| crystal | symmetry | system | method | result | measured |
|---|---|---|---|---|---|
| hexagonal Ru₂CaBa₃O₉ | P6₃/mmc | - | DFT-PBEsol | largest spin moment on one atom 1.219 μB | - |
| rhombohedral MgPbSeTe | R3m | neutral Te_Mg, 28 atoms per supercell, pure elements as reference | PET-OMat-S (machine-learned potential) | formation energy 2.90 eV | - |
| rock salt cesium iodide | - | (110) surface, film thickness 8.3 Å | HSE06@PBE | calculated band gap 4.10 eV | bulk CsI (B2 (CsCl-type), Pm-3m): band gap 6.3 eV |
| monoclinic Ge₃Si₁₃ | Cm | P_Si (site 6 of 13), site fraction 1/26 | MACE-MPA-0 (machine-learned potential) | substitution energy -0.01 eV | - |